- BaSrCa6Se8 [No. 44]: LDA average electron effective mass 0.39 m_e
- Y8P3S4 [No. 12], neutral Y vacancy (next to 2 P and 3 S), 30-atom supercell: LDA N(E) within ~0.4 eV of EF 0.378 states/eV per atom